GGA-PBEsol run on Mn2HfBa3O9 (space group P3m1, trigonal) finished: atomic volume = 12.3 Å³/atom
GGA-PBEsol run on BiPd2Y (space group P4/mmm, tetragonal), ordered P4/mmm structure with 33% unlike-atom pairs (remark: doubtful) finished: D(E) averaged from about 0.4 eV below to about 0.4 eV above E_F = 0.517 states/eV per atom
PET-OMat-S (machine-learned potential) run on Al2ZnMg3P2N8 (space group P1, triclinic) finished: formation energy = -0.99 eV/atom
r²SCAN run on rutile VO2 (space group P42/mnm) finished: mass per unit volume = 4.721 g/cc, average nearest-neighbor distance = 1.910 Å, a-axis lattice constant = 4.540 Å, cell length c = 2.830 Å, mean V-site bond distance (CN = 6) = 1.916 Å [expt.: density = 4.65 g/cm³ (tetragonal, theoretical density), a = 4.554, c = 2.856 Å (rutile, high-temperature metallic phase)]